DFT-HSE06 run on wurtzite-derived beryllium silicon nitride (100) surface, 7.5 Å thick film finished: calculated band gap = 3.84 eV